First-principles data

| formula | case | functional | remark | result |
|---|---|---|---|---|
| co-substituted Sc_Al–O_N pair at the 180° (10-10) DW in wurtzite-phase AlN | IDB* (zigzag) domain wall, defect charge +1, positions (0.333, 0.667, 0) and (0.667, 0.333, 0) in units of the non-polar parent lattice vectors, 93 Å² of wall per defect | LDA on r2SCAN+rVV10 geometries | not checked against measurements; uncorrected for its images' field, which can attract the wall | defect–domain-wall binding energy (positive = attractive) 0.101 eV; abs(E_domain 1 − E_domain 2) of the defect 0.000 eV |
| hydroxylated (101) surface of α-cristobalite SiO2, 4.9 OH nm⁻², all single silanols | reaction O-SiH3* + O3 → O-SiH2(OOOH)* (oxidant's insertion; following O-H* + SiH3(NiPr2) → O-SiH3* + HNiPr2; the grafted Si is bonded to one O of the surface), cell cross-section 1.63 nm² parallel to the surface | HSE06-D3(BJ)//r2SCAN+rVV10 | not checked against measurements; one determinant describes ozone poorly | transition-state energy relative to the adsorbed state 0.40 eV; transition-state energy relative to the separated reactants 0.18 eV; activation energy of the reverse reaction 4.14 eV; overall barrier height, largest energy difference between any state and a later, higher one 0.40 eV |
| the reaction TaCl2* + H* → TaCl* + HCl* on Al-terminated Al3Ta(110) | - | harmonic transition-state theory on rev-vdW-DF2 | this method missed its lab check on barriers; only an estimate, as no saddle converged | log10 of the forward rate constant in site⁻¹ s⁻¹ at 200 °C and unit coverages -7.2; log10 of the forward rate constant in site⁻¹ s⁻¹ at 300 °C and unit coverages -3.5; log10 of the forward rate constant in site⁻¹ s⁻¹ at 400 °C and unit coverages -0.8; log10 k_b (s⁻¹ per site, unit coverages) at 300 °C 10.5 |
| the gas-phase dissociative ionization e⁻ + MnI(CO)5 → MnI(CO)4 + CO⁺ + 2 e⁻ | - | PBE0-D3(BJ)//ωB97X-D3(BJ) | not checked against measurements | reaction threshold energy from thermochemistry at 0 K 15.34 eV |